First-principles data

Formula; Space group; System; Method; Result
SrZn2; #74; on the lattice of SrAl2; r2SCAN+D3(BJ); average DOS within approximately ±0.4 eV of the Fermi level 0.612 states/eV per atom
CaMg2SbAs; P3m1; -; DFT-r2SCAN; "elastic stiffness c33 84.44 GPa; elastic stiffness c44 36.45 GPa; Voigt-Reuss-Hill Poisson ratio ν_VRH 0.218; polycrystalline P-wave velocity 5.054 km s⁻¹; transverse acoustic velocity v_T in polycrystalline form 3.034 km s⁻¹; Debye temperature Θ_D from the average sound velocity 337.8 K"